PET-OMat-S (machine-learned potential) predicts that Rb3Cr3Te5S (Cm) has a formation energy of -0.58 eV atom⁻¹.

MACE-MPA-0 (machine-learned potential) gives Lu2Sn2O7 (Fd-3m) an atomic volume of 12.5 Å3/atom.

r2SCAN+D3(BJ) gives SiF4 (I-43m) (at 6 GPa) (remark: without LO-TO splitting) a top zone-centre optical mode of 988 1/cm.

PET-OMAD-S (machine-learned potential) gives orthorhombic ordered Ga₀.₅Al₀.₅As₀.₇₅P₀.₂₅ (Cmm2, orthorhombic) a ΘD (elastic) of 352.0 K.

r2SCAN+D3(BJ) predicts that trigonal Sn₂PtS₃Se₃ (P3m1, trigonal) (+1.2% axial strain in the [0001] direction) has a softest optical mode frequency at q = 0 (negative if unstable) of 18.88 1/cm.

BLYP predicts that MgZrIrTl (F-43m) has an atomic volume of 19.6 Å3/atom.

PET-OMat-S (machine-learned potential) predicts that tetragonal K₂N₃Br (P4/mbm, tetragonal) (remark: without LO-TO splitting) has a top zone-centre optical mode of 2159 1/cm.

HISS gives tetragonal CoGa₂Se₄ (I-42m, tetragonal) ((001) plane strained biaxially by +1.5%) an atomic volume of 24.3 Å3/atom.